* Ga2 Pd1 Rh1 Sc4 in No. 166: r2SCAN-L N(E) within ~0.4 eV of E$_{F}$ 0.635 states/eV per atom
* Co1 Ga1 Pd1 Ti1 in No. 119, Zn dopant on a Ga site, 1-in-8 replacement: DFT-PBEsol energy of substitution 0.39 eV
* Al2 Hf3 Nb1 in No. 164: DFT (r2SCAN) N(E) within ~0.2 eV of E$_{F}$ 0.852 states/eV per atom
* Co4 Ir2 Mo1 Ta1 in No. 38, Cr dopant on a Mo site, 1-in-4 replacement: DFT (r2SCAN) (remark: doubtful) N(E) within ~0.4 eV of E$_{F}$ 0.669 states/eV per atom, spin polarisation in the vicinity of the Fermi level -34.68 %, total magnetic moment per cell 12.57 Bohr magnetons, largest local spin magnetic moment μ$_{spin}$ 2.453 Bohr magnetons
* Pb2 Se3 Sn1 in No. 65, (100) surface, t$_{film}$ = 9.1 Å: SCAN+rVV10 (remark: doubtful: it includes the strain energy of another functional's geometry) specific surface energy 0.31 J/m^2
* Cs2LiFeCl6, (110) film, about 14 Å thick, with F for the outermost Cl: PBEsol+DMFT maximum long-time d-shell magnetic moment in the paramagnetic phase 4.787 Bohr magnetons, max. d-shell μ$_{inst}$ 4.807 Bohr magnetons
* D0c Pt$_{3}$Al, W dopant on an Al site, 1-in-8 replacement: DFT (LDA) N(E) within ~0.4 eV of E$_{F}$ 0.486 states/eV per atom
* Cu1 Fe2 Zr3, (110) film, ~9 Å thick, outermost Cu replaced by Zn: DFT-PBEsol vacuum work function 4.11 eV
* La3Te2S in P-3m1: hybrid DFT (HSE06) N(E) within ~0.4 eV of E$_{F}$ 0.505 states/eV per atom
* Mg2C3 in C2/m, (010) surface, 9.3 Å film: DFT (r2SCAN) specific surface energy 0.77 J/m^2
* Au3 In1 Sn1 in No. 59, (001) surface, t$_{film}$ = 9.8 Å: PBEsol+D3(BJ) calculated VBM–CBM gap 0.00 eV
* Al1 Ca2 La1 N1 in No. 10, Fe dopant on an Al site, 1-in-6 replacement: r2SCAN+rVV10 energy of substitution 2.25 eV